the reaction MoO2F* → MoO2* + F* on Mo(110) precovered with 16.9 Si per nm², 1.12 nm² cell by optB88-vdW//rev-vdW-DF2 (remark: the same calculation in rev-vdW-DF2 missed its lab check on clean surfaces' barriers; the surface itself rearranges; the layer rearranges into a higher form than its reference, and a lower one may exist; an adsorbed state may be short-lived; the barrier may be too high, as the path starts above the reactants' lowest state) => intrinsic activation energy of the surface step, from the adsorbed reactant 0.76 eV
dissociation of adsorbed SiCH3 into adsorbed CH3 and Si on Ru(0001) by rev-vdW-DF2 (remark: this method missed its lab check) => intrinsic activation energy of the surface step, from the adsorbed reactant 1.11 eV
the reaction cod* → cyclo[CCH2CH2CHCHCH2CH2CH]* + H* on Rh(211), cod: 1,5-cyclooctadiene by RPBE//rev-vdW-DF2 => intrinsic activation energy of the surface step, from the adsorbed reactant 0.67 eV, transition-state level on the energy profile, with the gas-phase reactant as zero -0.28 eV
the reaction Al(C2H5)F* → Al(C2H5)* + F* on Al/Rh-terminated RhAl(110) by optB88-vdW//rev-vdW-DF2 (remark: the same calculation in rev-vdW-DF2 missed its lab check) => intrinsic activation energy of the surface step, from the adsorbed reactant 0.76 eV
TaF3* dissociation to TaF2* + F* over ε-TaN(10-11) with N termination by RPBE//rev-vdW-DF2 => intrinsic activation energy of the surface step, from the adsorbed reactant 0.34 eV, transition-state level on the energy profile, with the gas-phase reactant as zero -3.38 eV
the reaction Al(C2H5)(EtCp)* → Al(C2H5)* + (EtCp)* on Al-terminated RuAl(100) by rev-vdW-DF2 (remark: this method missed its lab check) => intrinsic activation energy of the surface step, from the adsorbed reactant 0.61 eV
the reaction CHNH* → CNH* + H* on Ir(111) by rev-vdW-DF2 (remark: this method missed its lab check) => intrinsic activation energy of the surface step, from the adsorbed reactant 0.95 eV
reaction HiPr-amd* → iPr-amd* + H* on Cu(111), HiPr-amd: N,N'-diisopropylacetamidine, iPr-amd: N,N'-diisopropylacetamidinate by rev-vdW-DF2 (remark: this method missed its lab check) => intrinsic activation energy of the surface step, from the adsorbed reactant 0.94 eV, transition-state level on the energy profile, with the gas-phase reactant as zero -0.13 eV
dissociation of adsorbed AlHF2 into AlHF* and F* on Al-terminated Al3Ta(110) by RPBE//rev-vdW-DF2 (remark: the top lies below the separated reactants or products) => intrinsic activation energy of the surface step, from the adsorbed reactant 0.67 eV, transition-state level on the energy profile, with the gas-phase reactant as zero -0.88 eV
CH3CH2CH2CH3* → CH3CH2CH2CH2* + H* on Co/Si-terminated CoSi(100) by RPBE//rev-vdW-DF2 (remark: the barrier may be too low, as DFT didn't follow the whole path; the reactant is unbound in this method, so this means little) => intrinsic activation energy of the surface step, from the adsorbed reactant 0.90 eV
the reaction AlH3(N(CH3)3)* → AlH3* + N(CH3)3* on Al/Ni-terminated NiAl(110) precovered with 3.7 (Cp) per nm², 1.64 nm² cell by optB88-vdW//rev-vdW-DF2 (remark: the same calculation in rev-vdW-DF2 missed its lab check on clean surfaces' barriers; only an estimate, as no saddle converged) => intrinsic activation energy of the surface step, from the adsorbed reactant 0.60 eV, transition-state level on the energy profile, with the gas-phase reactant as zero -0.40 eV
elementary step CH3C(O)CC(CH3)O* → CH3C(C)O* + CH3CO* on the Ru/Si-terminated (110) surface of RuSi in the CsCl structure type by optB88-vdW//rev-vdW-DF2 (remark: the same calculation in rev-vdW-DF2 missed its lab check) => intrinsic activation energy of the surface step, from the adsorbed reactant 1.16 eV
decomposition of adsorbed Al(CH3CH(CH2)CH3)3Cl to adsorbed Al(CH3CH(CH2)CH3)2Cl and adsorbed CH3CH(CH2)CH3 on CoAl(110) terminated by both Al and Co by RPBE//rev-vdW-DF2 (remark: an earlier saddle may be higher) => intrinsic activation energy of the surface step, from the adsorbed reactant 0.16 eV
dissociation of adsorbed CH3CH2CH2 into adsorbed CH3CHCH2 and H on Ni/Si-terminated NiSi(010) (b < a < c setting) by RPBE//rev-vdW-DF2 => intrinsic activation energy of the surface step, from the adsorbed reactant 1.29 eV
dissociation of adsorbed CH3CH2CH2CH2 into adsorbed CH3CH2CH2CH and H on Ni(111) by RPBE//rev-vdW-DF2 => intrinsic activation energy of the surface step, from the adsorbed reactant 0.43 eV
reaction Sc(acac)2* → Sc(acac)* + acac* on Sc/Si-terminated ScSi(010) (axes c < a < b), acac: acetylacetonate by optB88-vdW//rev-vdW-DF2 (remark: the same calculation in rev-vdW-DF2 missed its lab check; the program warned about an electronic state; only an estimate, as no saddle converged) => intrinsic activation energy of the surface step, from the adsorbed reactant 2.05 eV
surface reaction (CH3)3CN_ads → CH3C(CH2)(CH3)N_ads + H_ads on tetragonal MoSi2(110) terminated by both Mo and Si atoms by rev-vdW-DF2 (remark: this method missed its lab check) => intrinsic activation energy of the surface step, from the adsorbed reactant 1.11 eV
reaction Mo(N(CH3)2)4(NH)* → Mo(HN(CH3)2)(N(CH3)2)3N* on Mo/N-terminated β-Mo2N(001) by optB88-vdW//rev-vdW-DF2 (remark: the same calculation in rev-vdW-DF2 missed its lab check) => intrinsic activation energy of the surface step, from the adsorbed reactant 1.51 eV
H transfer from adsorbed CH3CCH3 to the Si/Ti-terminated C54-TiSi2(131) surface (unit cell with a < b < c) to give CH3CCH2* and H* by optB88-vdW//rev-vdW-DF2 (remark: the same calculation in rev-vdW-DF2 missed its lab check) => intrinsic activation energy of the surface step, from the adsorbed reactant 0.51 eV
dissociation step *Hf(HCl)NCl2 → *HfNCl2 + *HCl on the (100) facet of HfN terminated by both Hf and N by optB88-vdW//rev-vdW-DF2 (remark: the same calculation in rev-vdW-DF2 missed its lab check; freeing the products takes more than this barrier; a reactant or product has no intact minimum) => intrinsic activation energy of the surface step, from the adsorbed reactant 0.05 eV
dissociation of adsorbed cyclo[CH(SiH3)CHCHCHCH] into cyclo[CH(SiH2)CHCHCHCH]* and H* on Co/Si-terminated CoSi2(110) by RPBE//rev-vdW-DF2 (remark: it probably has a faster way to split; DFT didn't follow the whole path) => intrinsic activation energy of the surface step, from the adsorbed reactant 0.39 eV, transition-state level on the energy profile, with the gas-phase reactant as zero 0.22 eV
AlH(CH3)2Cl* → Al(CH3)2Cl* + H* on Al/Sc-terminated Al3Sc(111) by r2SCAN+rVV10//rev-vdW-DF2 (remark: the same calculation in rev-vdW-DF2 missed its lab check) => intrinsic activation energy of the surface step, from the adsorbed reactant 0.09 eV
surface reaction CH2C(O)CHCC_ads → CCCHCO_ads + CH2_ads over Co(0001) by r2SCAN+rVV10//rev-vdW-DF2 (remark: the same calculation in rev-vdW-DF2 missed its lab check) => intrinsic activation energy of the surface step, from the adsorbed reactant 0.66 eV
reaction cod* → cyclo[CH2CH2CHCHCH2CHCHCH]* + H* on Si-terminated PtSi(011) (axes b < a < c), cod: 1,5-cyclooctadiene by r2SCAN+rVV10//rev-vdW-DF2 (remark: the same calculation in rev-vdW-DF2 missed its lab check) => intrinsic activation energy of the surface step, from the adsorbed reactant 1.10 eV, transition-state level on the energy profile, with the gas-phase reactant as zero -1.20 eV